DFT results

RhPd14Sb (Amm2) by r²SCAN => average QTAIM atomic volume of Rh 15.1 Å³, average QTAIM atomic volume of Pd 15.1 Å³, average QTAIM atomic volume of Sb 15.9 Å³